TiRh$_{2}$Si (titanium rhodium silicide) in I4/mmm
functional: r2SCAN
length of lattice vector a: 3.933 Å
lattice parameter c: 7.028 Å

In$_{2}$GaAl$_{4}$P$_{7}$ (indium gallium aluminum phosphide) in Imm2, Cd incorporated on the In sublattice (Cd$_{In}$), 1 in every 4 substituted
functional: r2SCAN
length of lattice vector a: 3.890 Å
b: 27.73 Å
lattice parameter c: 5.662 Å
mean distance between the dopant and its 4 nearest neighbours: 2.543 Å
change in average atomic volume: -0.234 %

hcp Ni in P6$_{3}$/mmc, substitutional Re impurity (Re$_{Ni}$), 1 in every 36 substituted
functional: r2SCAN
length of lattice vector a: 2.455 Å
lattice parameter c: 4.078 Å
mean distance between the dopant and its 12 nearest neighbours: 2.481 Å
change in average atomic volume: 1.109 %

Ca$_{2}$Ir$_{4}$InGe$_{3}$ (calcium iridium indium germanide) in P$\bar{4}$m2, As incorporated on the Ge sublattice (As$_{Ge}$) (4-fold site), with 6.67% arsenic
functional: r2SCAN
length of lattice vector a: 4.207 Å
lattice parameter c: 10.55 Å
mean distance between the dopant and its 4 nearest neighbours: 2.563 Å
change in average atomic volume: -0.079 %

B$_{2}$Li$_{2}$S$_{5}$ in Cmcm, Bi incorporated on the S sublattice (Bi$_{S}$) (site 1 of 3), 1 in every 30 substituted
functional: HSE06
length of lattice vector a: 15.95 Å
b: 6.693 Å
lattice parameter c: 6.953 Å
mean distance between the dopant and its 2 nearest neighbours: 2.284 Å
change in average atomic volume: 2.567 %

Nb2V3Mo2 in R-3m
functional: r2SCAN
length of lattice vector a: 4.439 Å
lattice parameter c: 18.83 Å
density: 8.225 g cm⁻³
average nearest-neighbour interatomic distance: 2.636 Å
min. internuclear distance: 2.586 Å

Ag5Al3 in C2/m
functional: r2SCAN
length of lattice vector a: 11.88 Å
b: 2.946 Å
lattice parameter c: 9.492 Å
density: 7.818 g cm⁻³
average nearest-neighbour interatomic distance: 2.752 Å
conventional unit-cell parameter β: 127.5 °

Hf-Zr-Mo compound HfZrMo, (100)-oriented film, thickness: approx. 8 Å
functional: PBEsol
length of lattice vector a: 3.349 Å
b: 10.31 Å
average nearest-neighbour interatomic distance: 2.728 Å
thickness t measured between outermost atomic centres: 6.598 Å